Calculated properties

Formula; Space group; Theory; Lowest q = 0 optical phonon frequency ν_opt (minus sign if imaginary) [cm^-1]; Orientation-averaged phonon thermal conductivity at 300 K [W/mK]; κ_lat ⊥ c at 300 K [W/mK]; Phonon thermal conductivity along the c-axis at 300 K [W/mK]; Orientation-averaged phonon thermal conductivity at 300 K for isotopically pure material [W/mK]
Lu2 Se3; R-3c; PET-MAD-S 1.6 (machine-learned potential); 58.61; 3.417; 3.056; 4.139; 3.445